First-principles data

crystal; space group; system; method; result
ordered TiSi0.5Ge0.5; No. 12; -; DFT (PBEsol); "electronic DOS in a window of about ±0.2 eV centered on the Fermi energy 0.505 states/eV per atom; average electron speed at the Fermi level 3.565 10⁵ m/s"
B2 TiRu (110) surface; -; film thickness 13.1 Å; DFT (PBEsol); electronic DOS in a window of about ±0.2 eV centered on the Fermi energy 0.640 states/eV per atom
TaMoS4; Pm; sheet, 2 layers; DFT (PBE); electronic DOS in a window of about ±0.2 eV centered on the Fermi energy 0.454 states/eV per atom
WC-type MoC (11-20) surface; -; film thickness 5.8 Å; DFT (PBEsol); electronic DOS in a window of about ±0.2 eV centered on the Fermi energy 0.564 states/eV per atom
TiVGe2Si2; F222; (110) surface, 4.2 Å film; r2SCAN meta-GGA; electronic DOS in a window of about ±0.2 eV centered on the Fermi energy 0.514 states/eV per atom
ordered PtGe0.5Si0.5 (100) surface; No. 51; film thickness 9.9 Å; LDA (VWN); electronic DOS in a window of about ±0.2 eV centered on the Fermi energy 0.193 states/eV per atom
C14 Zn2Mg (10-10) surface; -; film thickness 13.4 Å; DFT (PBEsol); electronic DOS in a window of about ±0.2 eV centered on the Fermi energy 0.325 states/eV per atom
B20 NiSi; P213; (001) surface, 11.2 Å film; DFT (PBEsol); electronic DOS in a window of about ±0.2 eV centered on the Fermi energy 0.347 states/eV per atom